## In2Ga3AlP6 (space group P-4m2)
WC results
remark: doubtful
electron band mass: 0.12 m₀

## RbAg2CuS2 (space group I4/mmm)
PBEsol results
remark: doubtful: the gap is so narrow that the bands may be inverted
electron band mass: 0.19 m₀

## Ga4Se5S (space group Cm)
r²SCAN+D3(BJ) results
electron band mass: 0.17 m₀

## MgVO2 (space group C2/m)
MGGAC results
electron band mass: 1.22 m₀

## Hg2SnGeP4 (space group I-4)
HSE06 results
electron band mass: 0.04 m₀

## Cs2Li3AgCl4I2 (space group P1)
PBEsol results
electron band mass: 0.43 m₀

## Mg2CdZnSe4 (space group Pmm2)
r²SCAN+D3(BJ)-ATM results
electron band mass: 0.17 m₀

## Cs2ZrBr5Cl (space group Cm)
rMGGAC results
remark: doubtful
electron band mass: 2.42 m₀

## K2H6GeO6 (space group R-3)
LDA results
electron band mass: 0.42 m₀

## KTlCu2Cl4 (space group I222)
LDA results
electron band mass: 3.09 m₀

## PbRuTeO6 (space group P312)
r2SCAN results
remark: doubtful
electron band mass: 2.40 m₀

## Pb2MgSnS4 (space group P2/m)
HLE17 results
electron band mass: 0.24 m₀

## CsK2Cu3As2 (space group R-3m)
PBEsol+D3 results
electron band mass: 0.27 m₀

## SrAl2Ge2O8 (space group P-3)
r2SCAN results
electron band mass: 0.44 m₀

## YAgOS (space group R-3m)
TASK results
electron band mass: 0.61 m₀

## Ba2AlGa3Se8 (space group Pm)
r2SCAN results
electron band mass: 0.43 m₀

## CuAgZnSiSTe3 (space group P1)
r2SCAN results
remark: doubtful
electron band mass: 0.13 m₀

## ScNiAs (space group F-43m)
LDA results
electron band mass: 1.01 m₀

## Ca5AsP7 (space group Cm)
r2SCAN results
electron band mass: 0.48 m₀

## CsCuC2 (space group P4/mmm)
r²SCAN+SOC results
electron band mass: 0.44 m₀

## Mg2CdZn3S6 (space group P3m1)
HLE17 results
electron band mass: 0.27 m₀

## Ga2Ge2O7 (space group Fd-3m)
r2SCAN results
electron band mass: 0.23 m₀

## MgCdZn2Te4 (space group I-4)
LDA results
electron band mass: 0.09 m₀

## MgZn2Se3 (space group I-4m2)
GLLB-SC results
electron band mass: 0.16 m₀